Calculated properties

At the DFT-r2SCAN level, a (001) surface slab of Sc₂GaSn₃ (about 8 Å thick (on the ordered crystal's own axes), with Ge for the outermost Sn) (remark: doubtful) shows a density of states within about 0.2 eV of the Fermi level of 0.840 states/eV per atom.
According to HSE03+SOC, the (110) face of cubic TaWCr₂ (Fm3̄m, no. 225) (8.6 Å film) has a calculated band gap of 0.0 eV.